DFT results

Compound & Symmetry & Method & K$_0$ [GPa] \\
\hline
Cd2AuAg6Zn3 & C2/m & PET-OMat-S (machine-learned potential) & 79 \\
Fr2SeS2 & Cmc21 & PET-MAD-S 1.6+D3(BJ) (machine-learned potential) & 12 \\
RuLa$_2$Ca & R-3m, no. 166 & PET-OMat-S (machine-learned potential) & 21 \\
BeCd3SeTe3 & Cm & PBEsol & 46 \\
AgAuBi2O4 & C2/m & SevenNet-0 (machine-learned potential) & 49 \\
GaInZnS$_4$ & I-4, no. 82 & PET-OMAD-S (machine-learned potential) & 41 \\
TaAgNiCu & I-4m2 & PBEsol & 192 \\
Dy4Pt4BiSb3 & P-43m & PET-OMat-S (machine-learned potential) & 99 \\
IrMoGeSi & Cmmm, no. 65 & PBEsol & 237 \\
V$_4$CN$_3$ & P2/m, no. 10 & MACE-MPA-0 (machine-learned potential) & 306 \\
YScPt2Sb2 & P-4m2 & PBEsol & 117 \\
TaPdCu & P-6m2 & HSE06 & 201 \\
Li$_4$RbCsAsP & Pmm2, no. 25 & PBEsol & 21 \\
Mg$_3$Ir$_2$Rh & P4/mmm, no. 123 & HSE06 & 148 \\
W₂TiMoTe₈ & P6̄m2 & rVV10 & 38 \\
Sb4S2TeSe3 & Pm & PET-MAD-S 1.6+D3(BJ) (machine-learned potential) & 23 \\
AlMnSi & Pnma, no. 62 & PET-OMat-S (machine-learned potential) & 183 \\
tetragonal SnP & - & r2SCAN & 67 \\
Al$_2$Ga$_4$P$_3$As$_3$ & P-4m2, no. 115 & PET-OMat-S (machine-learned potential) & 69 \\
In$_2$CuLiTe$_4$ & I-42m, no. 121 & PBEsol & 37 \\
chalcopyrite GaLiSe$_2$ & - & MACE-MPA-0+D3(BJ) (machine-learned potential) & 41 \\
ScYLa$_2$O$_6$ & R3, no. 146 & PBEsol & 130 \\
InGa5P6 & P31m & PET-OMAD-S (machine-learned potential) & 76 \\
PdAg7 & Fm-3m & PET-OMAD-S (machine-learned potential) & 124 \\